Within transition-state theory on rev-vdW-DF2//r2SCAN+rVV10, the reaction Ru(acac)2(CO)2 → Ru(acac)2(CO)* + CO* (Ru(acac)2(CO)2 = bis(acetylacetonato)dicarbonylruthenium) at a full inhibitor layer of bis(dimethylamino)dimethylsilane (bound by SiMe2(NMe2)2 → SiC6H17N2* + ½ H2; 1.9 per nm²) on Ru(0001) (clean surface) (1.57 nm² cell, gas at 10 Pa) (remark: not checked against measurements; from a constrained structure, not a true saddle; the inhibitors move aside, over an unknown barrier; the top may be a constrained point on the way into the layer; the top may be too high; with estimated vibrations) is found to have an activation energy of the reaction from the adsorbed state, from the local Arrhenius slope at 250 °C of 1.87 eV, a decadic logarithm of the rate coefficient in s⁻¹ for reaction out of the adsorbed state at 250 °C of -6.3, a log10(k_−1/s⁻¹) for the reverse step at 250 °C of -2.2 and a log10 γ (γ = reaction probability per collision) at 250 °C of -20.1.